Q: What does r2SCANh give for monoclinic Pb₁₆Ti₇SnO₃₂ (space group Cm, no. 8)?
A: The calculated energy band gap is 3.38 eV.

Task: estimate the DD-r2SCANH with spin-orbit coupling result for tetragonal Sr₃Ga₂O₆ (space group I4/mmm, no. 139).
Answer: calculated energy band gap 4.01 eV

Q: What does DFT-HSE06 give for orthorhombic Ca₃In₂O₆ (space group Pmc2₁, no. 26)?
A: The calculated energy band gap is 3.81 eV.

Q: What does DFT-r2SCAN give for orthorhombic ScInSn (space group Cmcm, no. 63)?
A: The calculated energy band gap is 0.00 eV.

Task: estimate the DFT-HSE06 result for rhombohedral TlNi₃Se₃ (space group R3̄, no. 148).
Answer: calculated energy band gap 0.00 eV

Task: estimate the DFT-HSE06 result for monoclinic La₃SbO₃ (space group C2/m, no. 12).
Answer: calculated energy band gap 1.30 eV

Experiment gives In4Se3 (Pnnm) a band gap of 0.64 eV (orthorhombic, direct).
Task: estimate the evGW0 result for orthorhombic In₄Se₃ (space group Pnnm, no. 58).
Answer: calculated energy band gap 0.80 eV

Task: estimate the DFT-r2SCAN result for TiNb3C3 (space group Pm-3m).
Answer: calculated energy band gap 0.00 eV

Q: What does DFT-HSE06 give for stillwellite-type LaSiBO₅ (space group P3₁, no. 144)?
A: The calculated energy band gap is 7.18 eV.

Q: What does DFT-HSE06 give for trigonal Ba₃P₆O₆N₈ (space group P3̄, no. 147)?
A: The calculated energy band gap is 6.03 eV.

Task: estimate the DFT-r2SCAN result for monoclinic Y₄ZrN₅ (space group C2/m, no. 12).
Answer: calculated energy band gap 0.00 eV

Q: What does DFT-HSE06 give for Ru11ReO48 (space group P1)?
A: The calculated energy band gap is 2.09 eV.

Q: What does DD-r2SCANH with spin-orbit coupling give for Pb2MgO3 (space group Pnma)?
A: The calculated energy band gap is 3.10 eV.

Experimentally, Al2S3 (P61) has a band gap of 4.1 eV.
Task: estimate the DD-r2SCANH result for Al2S3 (space group R-3c).
Answer: calculated energy band gap 3.79 eV

Q: What does r2SCANh give for Ca8MnGe7O24 (space group P-1)?
A: The calculated energy band gap is 3.42 eV.

Q: What does HSEsol give for monoclinic CaAgO₂ (space group C2/m, no. 12)?
A: The calculated energy band gap is 1.16 eV.

Task: estimate the DFT-HSE06 result for tetragonal Cu₂BeSnTe₄ (space group I4̄, no. 82).
Answer: calculated energy band gap 0.76 eV

Task: estimate the DFT-HSE06 result for monoclinic Zn₈PdSc₁₅O₃₂ (space group C2/m, no. 12).
Answer: calculated energy band gap 2.42 eV

Q: What does DFT-HSE06 give for LuMoO4 (space group P-1)?
A: The calculated energy band gap is 2.17 eV.

Task: estimate the DFT-HSE06 result for hexagonal SrThP₂ (space group P6₃/mmc, no. 194).
Answer: calculated energy band gap 0.86 eV

Q: What does HSE06+D3 give for monoclinic InAl₂P₃ (space group Cc, no. 9)?
A: The calculated energy band gap is 2.26 eV.

Task: estimate the DFT-HSE06 result for triclinic Bi₇NbAs₈S₂₄ (space group P1, no. 1).
Answer: calculated energy band gap 1.25 eV

Q: What does DFT-HSE06 give for cubic MoGe (space group P2₁3, no. 198)?
A: The calculated energy band gap is 0.00 eV.

Task: estimate the DFT-HSE06 result for perovskite KMgF3 (space group Pm-3m).
Answer: calculated energy band gap 9.72 eV

Task: estimate the DFT-r2SCAN result for Sc2CrF9 (space group P-3m1).
Answer: calculated energy band gap 3.60 eV

Q: What does DFT-r2SCAN give for orthorhombic Hf₃AlO (space group Cmcm, no. 63)?
A: The calculated energy band gap is 0.00 eV.

Q: What does DFT (LDA) give for MgTa2N3 (space group P63/mcm)?
A: The calculated energy band gap is 0.00 eV.

Q: What does GW (G0W0@r2SCAN) give for orthorhombic AcNbO₄ (space group Cmc2₁, no. 36)?
A: The calculated energy band gap is 4.55 eV.

Task: estimate the DFT-r2SCAN result for monoclinic Ti₂TaC₂ (space group C2/c, no. 15).
Answer: calculated energy band gap 0.00 eV

Task: estimate the DD-r2SCANH result for orthorhombic Ca₃MgO₄ (space group Cmmm, no. 65).
Answer: calculated energy band gap 7.08 eV

Task: estimate the HSE06+D3 result for tetragonal Ag₂HgGeSe₄ (space group I4̄2m, no. 121).
Answer: calculated energy band gap 0.60 eV

Q: What does DD-RSH-CAM with spin-orbit coupling give for orthorhombic SrCdO₂ (space group Pnma, no. 62)?
A: The calculated energy band gap is 2.97 eV.